Computed values

At the PBEsol at r2SCAN's lattice level, the O_N–Be_Al center in AlN (aluminum nitride) (charge 0, Cs symmetry) shows an interatomic distance d_Be–N from the defect Be, averaged over 3 adjacent N atoms of 1.722 Å and an interatomic distance d_O–Al from the defect O, averaged over 3 adjacent Al atoms of 1.861 Å.